{"compound": "rock-salt SrO", "space_group": "Fm-3m", "measured": "density 4.9 g/cm³, cohesive energy 1002 kJ/mol, or 5.193 eV per atom (heats of formation)", "method": "DFT (r2SCAN)", "ρ [g/cm3]": 5.01, "cohesive energy E_c [eV/atom]": 5.29}
{"compound": "caesium aluminate", "space_group": "Fd-3m", "method": "DFT (PBEsol)", "E_f [eV/atom]": -2.57}
{"compound": "rock-salt tantalum(IV) carbide", "space_group": "Fm-3m", "measured": "density 14.5 g/cm³ (cubic, 293 K), cohesive energy 8.46 eV per atom (NaCl type)", "method": "DFT (r2SCAN)", "ρ [g/cm3]": 14.43, "cohesive energy E_c [eV/atom]": 8.47, "DOS at E_F [per eV per atom]": 0.299}
{"compound": "Lu31YO32(O2)16", "space_group": "Cm", "method": "DFT (r2SCAN)", "calculated VBM–CBM gap [eV]": 4.31}